Simulation summary

Crystal & Symmetry & Case & Method & Remark & Theoretical electronic band gap [eV] \\
\hline
BeMgMn$_2$Te$_4$ & Cm & +1.5% uniaxial strain along [010] & PBEsol+DMFT & - & 1.57 \\
BeCdHgTe3 & P3m1 & - & DFT (PBEsol) & - & 0.45 \\
In$_2$TiZn & P4/mmm & - & optB86b-vdW & - & 0.00 \\
FeMn$_3$Pd$_3$Pt & Pmm2 & - & DFT (PBEsol) & not the ground state & 0.00 \\
Au$_3$NaTe$_4$Ti & P-43m & - & DFT (PBEsol) & - & 0.62 \\
B$_2$O$_6$PbSn & R-3 & - & HSEsol & - & 4.78 \\
AsBiS$_3$ & R3m & on the lattice of BiAsSe3 & HSE06+D3 & - & 1.12 \\
AuIn$_3$Sr & I4mm & - & DFT (r2SCAN) & - & 0.00 \\